DFT results

Task: estimate the HSE06 hybrid DFT result for orthorhombic CsTaSe3 (Cmc2_1, No. 36).
Answer: calculated VBM–CBM gap 0.5 eV

Q: What does HSE06 hybrid DFT give for SrLuAlO4 (I4mm)?
A: The calculated VBM–CBM gap is 5.5 eV.

Task: estimate the HSE06 hybrid DFT result for monoclinic HfZrSe4 (P2/m, No. 10).
Answer: calculated VBM–CBM gap 1.0 eV

Task: estimate the DFT (PBE) result for orthorhombic FeCoPt (Imm2, No. 44).
Answer: calculated VBM–CBM gap 0.0 eV

Q: What does HSE06 hybrid DFT give for 2H-molybdenum ditelluride (P6_3/mmc, No. 194)?
A: The calculated VBM–CBM gap is 1.2 eV.
Experiment gives it a band gap of 1.0 eV (single crystal, resistivity versus temperature).

Task: estimate the r2SCAN meta-GGA result for tetragonal MoSiO4 (I4_1/amd, No. 141) (treated as non-magnetic).
Answer: calculated VBM–CBM gap 0.0 eV

Task: estimate the HSE06 hybrid DFT result for holmium aluminate perovskite (remark: 4f levels left out).
Answer: calculated VBM–CBM gap 7.7 eV

Task: estimate the HSE06 hybrid DFT result for orthorhombic K3Au3Bi2 (Pmmn, No. 59).
Answer: calculated VBM–CBM gap 1.0 eV